Within HSE06 ΔSCF on r²SCAN geometries, an O atom (neighbours Ga at 1.83 Å (which has 5 O), In at 2.11 Å (6 O), In at 2.13 Å (5 O)) in amorphous InGaZnO<sub>4</sub> with a low mass density of 5.53 g cm⁻³ (pristine, quenched model 2) (remark: not checked against measurements; a learned potential made the glass) is found to have an O 1s XPS binding energy shift vs. the mean over O atoms in the defect-free film of -0.49 eV.